DFT results

Q: What does GGA-PBEsol give for Na2InGaTe4 (I-42m)?
A: The reciprocal of the direction-averaged inverse hole effective mass is 0.893 m0, the elastic constant C11 is 30.20 GPa, the elastic constant C12 is 27.70 GPa, the elastic constant C13 is 18.78 GPa and the elastic constant C33 is 42.37 GPa.

Q: What does r²SCAN+SOC give for Al5Ta (P4/mmm, No. 123)?
A: The V/N is 16.2 Å³/atom.

Task: estimate the r²SCAN+D3(BJ) result for LiBSe2 (I-42d, No. 122).
Answer: static dielectric constant κ 7.8

Task: estimate the GGA-PBEsol result for Ti2ZrC (Cmmm, No. 65).
Answer: room-temperature resistivity 28.6 μΩ cm

Task: estimate the r²SCAN result for CdB2SiO6 (R-3, No. 148).
Answer: V/N 9.1 Å³/atom

Task: estimate the PET-OMat-S (machine-learned potential) result for CoCa3C4 (C2/m, No. 12) ((100) in-plane biaxial strain of +0.5%) (remark: doubtful: it relaxed to a cell whose proportions differ from the given one's by over 8%).
Answer: total energy per atom referenced to zero strain 0.257 meV/atom and mean in-plane normal stress in the tension-positive convention 0.465 GPa

Task: estimate the RPA@r²SCAN result for GaNiP (F-43m, No. 216).
Answer: formation energy -0.27 eV per atom

Q: What does DFT-LDA give for InTlRb2O4 (P2/m, No. 10)?
A: The average ε∞ is 4.642 and the static refractive index n(0) averaged over directions is 2.155.

Task: estimate the GFN1-xTB (tight binding) result for GaAl3BAs5 (R3m) (remark: without LO-TO splitting).
Answer: highest Γ-point phonon frequency 597 cm-1

Task: estimate the HSEsol result for Pd2YAl (P4/mmm, No. 123).
Answer: lowest optical phonon frequency at Γ (imaginary shown as negative) 91.18 cm-1

Q: What does WC give for SiGeO4 (P1, No. 1)?
A: The calculated minimum direct energy gap is 4.477 eV.

Task: estimate the M08-HX result for rock-salt yttrium mononitride (Fm-3m, No. 225) ([001], [110] shear strain component = +1.2%).
Answer: calculated VBM–CBM gap 3.37 eV
In the lab, unstrained YN (Fm-3m) shows a band gap of 1.5 eV.

Q: What does PET-OMat-S (machine-learned potential) give for PtTa2 (I4/mcm, No. 140)?
A: The elastic constant C44 is 97.49 GPa, the Poisson's ratio (Hill) is 0.316, the longitudinal sound velocity vl (polycrystalline) is 4.530 km/s, the transverse sound velocity vt of the polycrystalline aggregate is 2.350 km/s and the Debye temperature derived from elastic moduli is 300.3 K.

Q: What does SCAN give for Mo4GeSi7 (Pmm2) (remark: doubtful: it includes the strain energy of another functional's geometry)?
A: The formation energy is -0.42 eV per atom.

Task: estimate the r²SCAN result for Nb2ZrSi2C5 (P3m1, No. 156) (remark: without LO-TO splitting).
Answer: highest Γ-point phonon frequency 779 cm-1

Task: estimate the SevenNet-0 (machine-learned potential) result for Ga2Au2CaSr (P-3m1, No. 164) (uniaxial [1-100] strain of +1.5%).
Answer: total energy per atom referenced to zero strain 0.869 meV/atom and uniaxial stress (+ tensile, − compressive) 0.769 GPa